Simulation summary

formula; case; functional; remark; total electron-impact ionization cross section at 100 eV [Å²]; total electron-impact ionization cross section at 200 eV [Å²]; total electron-impact ionization cross section at 500 eV [Å²]; total electron-impact ionization cross section at 1000 eV [Å²]
gaseous InBr3(OMe2); name: tribromo(dimethyl ether)indium; binary-encounter-Bethe (BEB) theory on Hartree-Fock orbitals with an ωB97M-V threshold; not checked against measurements; 21.2; 16.7; 9.79; 5.95
gaseous WOF4(OMe2); name: (dimethyl ether)tetrafluorooxotungsten; binary-encounter-Bethe (BEB) theory on Hartree-Fock orbitals with an ωB97M-V threshold; "not checked against measurements; Hartree-Fock's electronic state may differ from DFT's"; 14.5; 13.0; 8.44; 5.33
gaseous SnOF2; name: difluorooxotin; binary-encounter-Bethe (BEB) theory on Hartree-Fock orbitals with an ωB97M-V threshold; not checked against measurements; 6.37; 5.60; 3.58; 2.25
gaseous TeO2Br2; name: dibromodioxotellurium; binary-encounter-Bethe (BEB) theory on Hartree-Fock orbitals with an ωB97M-V threshold; not checked against measurements; 12.5; 9.98; 5.89; 3.57